Ga2AlInO6 in R3, No. 146
functional: revPBE
remark: doubtful: it includes the strain energy of another functional's geometry
GaAlO3–GaInO3 mixing energy (R-3 endmembers as reference): 28.91 meV atom⁻¹